Task: estimate the PBEsol ΔSCF on r2SCAN+rVV10 geometries result for an N atom (in C8H24N4Ta; bonded to 2 C and Ta, and to Hf of the surface) of the adsorbed product of the step O-H* + Ta(NMe2)5 → O-Ta(NMe2)4* + HNMe2 on hydroxylated m-HfO₂(-111) with 2.3 terminal OH, 2.3 bridging OH and 2.3 H₂O per nm² (coverage 0.76 per nm²) (remark: not checked against measurements; the product may have lower forms).
Answer: N 1s BE shift, ref. N bonded to 2 C and Ta in gaseous Ta(NMe2)5, averaged over 5 such atoms -0.49 eV